Simulation summary

At the r2SCAN level, the (001) facet of Mn4 Pt1 Rh3 in P4/mmm shows a surface energy σ of 2.1 J m⁻².
At the r2SCAN level, the (301) surface of K3NaAg4(NO3)4F4 in P1 shows a surface energy σ of 0.3 J m⁻².
At the r2SCAN+rVV10 level, the (010) surface of BaHgSnTe4 in Ama2 (remark: perhaps lowered by a distortion) shows a surface energy σ of 0.4 J m⁻².
According to r2SCAN, the (12-32) surface of Zr2Ti6CrMn6Fe9 in R-3m has a surface energy σ of 2.4 J m⁻².
According to r2SCAN+rVV10, the (100) facet of Cl1 S1 V1 in C2/m has a surface energy σ of 0.1 J m⁻².
According to r2SCAN, the (110) facet of Al5 Mn3 Ni8 in Pm-3m has a surface energy σ of 1.8 J m⁻².
At the r2SCAN level, the (02-21) facet of Na3VO4·3H2O in R3 (remark: may be polar) shows a surface energy σ of 0.7 J m⁻².
At the r2SCAN+rVV10 level, the (0001) facet of Ag1 Cd1 I1 Te1 in P3m1 shows a surface energy σ of 0.4 J m⁻².